Simulation summary

Q: What does LAK on r2SCAN geometries give for an O atom (bonded to 1 In, 2 Ga and 1 Zn at 1.89 to 2.33 Å) in a-In–Ga–Zn–O with cation ratio In:Ga:Zn = 2:3:1 (pristine structure from quench run 4) (remark: such values missed their lab check; a learned potential made the glass)?
A: The ¹⁷O NMR quadrupolar coupling parameter C_Q is -2.68 MHz.

Q: What does r2SCAN with semicore states give for an O atom (bonded to 1 In and 2 Ga at 1.98 to 2.05 Å) in a-InGaO (In:Ga = 2:1) (pristine structure from quench run 8) (remark: such values missed their lab check; a learned potential made the glass)?
A: The ¹⁷O NMR quadrupolar coupling parameter C_Q is 5.24 MHz.

Task: estimate the LAK on r2SCAN geometries result for an O atom (bonded to 1 Ga and 2 Zn at 1.80 to 1.94 Å) (the higher in coupling of 2 such) in a-GaZnO (Ga:Zn = 1:1) (pristine structure from quench run 7) (remark: such values missed their lab check; a learned potential made the glass).
Answer: ¹⁷O NMR quadrupolar coupling parameter C_Q 4.03 MHz

Task: estimate the HSE06 on r2SCAN geometries result for an O atom (bonded to 2 Ga and 2 Zn; 3.97 Å from the defect) at an O vacancy holding one H (charge +1; as H on metal; the missing O was bonded to 3 Ga; nearest metals Ga at 1.6 Å, Ga at 2.0 Å, Ga at 3.0 Å, Ga at 3.1 Å and Zn at 3.3 Å) in amorphous Ga-Zn oxide (Ga:Zn = 5:1) (remark: such values missed their lab check; a learned potential made the glass; includes a lasting rearrangement of the glass; the sign means little, as η is near 1).
Answer: ¹⁷O NMR quadrupolar coupling parameter C_Q 2.67 MHz

Task: estimate the DFT (r2SCAN) result for an O atom (bonded to 3 In; to 2 In and 1 Ga without the defect; 2.27 Å from the defect) at an O vacancy (charge 0; the missing O was bonded to 2 In and 2 Ga; nearest metals Ga at 1.7 Å, Ga at 1.8 Å, In at 2.0 Å, In at 2.4 Å and In at 3.5 Å) in a-In–Ga–Zn–O with cation ratio In:Ga:Zn = 3:2:1 (remark: such values missed their lab check; a learned potential made the glass; includes a lasting rearrangement of the glass).
Answer: ¹⁷O NMR quadrupolar coupling parameter C_Q 5.51 MHz and η (EFG) 0.81

Q: What does DFT (r2SCAN) give for an O atom (bonded to 3 Ga; to 4 Ga without the defect; 2.95 Å from the defect) at an O vacancy (charge 0; the missing O was bonded to 3 Ga; nearest metals Ga at 1.5 Å, Ga at 1.8 Å, Ga at 2.4 Å, Ga at 2.9 Å and In at 3.6 Å) in amorphous In-Ga oxide (In:Ga = 1:5) (remark: such values missed their lab check; a learned potential made the glass)?
A: The ¹⁷O NMR quadrupolar coupling parameter C_Q is -3.38 MHz and the η (EFG) is 0.67.

Q: What does HSE06 on r2SCAN geometries give for an O atom (bonded to 1 In, 1 Ga and 2 Zn; 3.52 Å from the defect) (the lower in coupling of 2 such) at interstitial H (charge +1; as a hydroxyl; nearest metals Ga at 2.4 Å, Ga at 2.5 Å, Zn at 2.8 Å, In at 3.4 Å and Zn at 3.5 Å) in a-In–Ga–Zn–O with cation ratio In:Ga:Zn = 1:3:6 (remark: such values missed their lab check; a learned potential made the glass)?
A: The ¹⁷O NMR quadrupolar coupling parameter C_Q is -4.44 MHz.

Task: estimate the HSE06 on r2SCAN geometries result for an O atom (neighbours In at 2.04 Å (which has 5 O), In at 2.10 Å (5 O), In at 2.20 Å (5 O); 2.56 Å from the defect) at an O vacancy holding one H (charge +1; as H on metal; the missing O was bonded to 3 In and 1 Zn; nearest metals In at 2.3 Å, In at 2.4 Å, In at 2.4 Å, Zn at 2.7 Å and In at 2.9 Å) in a-InZnO (In:Zn = 2:1) (remark: such values missed their lab check; a learned potential made the glass; the structure isn't a minimum in HSE06; includes a lasting rearrangement of the glass).
Answer: ¹⁷O NMR quadrupolar coupling parameter C_Q 4.24 MHz and η (EFG) 0.35

Q: What does HSE06 on r2SCAN geometries give for an O atom (bonded to 3 In; 1.72 Å from the defect) at interstitial H (charge +1; as a hydroxyl; nearest metals In at 2.3 Å, In at 2.6 Å, In at 2.7 Å, In at 2.9 Å and In at 3.3 Å) in amorphous In-Ga-Zn oxide (In:Ga:Zn = 3:1:1) (remark: such values missed their lab check; a learned potential made the glass; includes a lasting rearrangement of the glass)?
A: The ¹⁷O NMR quadrupolar coupling parameter C_Q is 4.35 MHz.

Task: estimate the LAK on r2SCAN geometries result for an O atom (bonded to 1 Ga and 3 Zn; 3.05 Å from the defect) at an O vacancy holding one H (charge -1; as H on metal; the missing O was bonded to 1 Ga and 3 Zn; nearest metals Ga at 1.8 Å, Zn at 2.1 Å, Zn at 2.2 Å, Zn at 2.8 Å and Zn at 3.2 Å) in a-GaZnO (Ga:Zn = 1:2) (remark: such values missed their lab check; a learned potential made the glass; metals trap two of the electrons, and in HSE06 such forms are almost never as stable as charge +1).
Answer: ¹⁷O NMR quadrupolar coupling parameter C_Q -2.92 MHz

Q: What does DFT (r2SCAN) give for an O atom (bonded to 1 In and 2 Ga; 2.99 Å from the defect) at an O vacancy (charge 0; the missing O was bonded to 1 In, 1 Ga and 1 Zn; nearest metals Ga at 1.5 Å, In at 1.6 Å, Zn at 2.2 Å, Ga at 3.3 Å and Ga at 3.6 Å) in a-In–Ga–Zn–O with cation ratio In:Ga:Zn = 1:4:1 (remark: such values missed their lab check; a learned potential made the glass)?
A: The ¹⁷O NMR quadrupolar coupling parameter C_Q is 5.42 MHz and the η (EFG) is 0.27.

Task: estimate the LAK on r2SCAN geometries result for an O atom (bonded to 1 In and 2 Ga at 1.82 to 2.19 Å) in a-InGaO (In:Ga = 1:2) (pristine structure from quench run 7) (remark: such values missed their lab check; a learned potential made the glass).
Answer: ¹⁷O NMR quadrupolar coupling parameter C_Q 4.62 MHz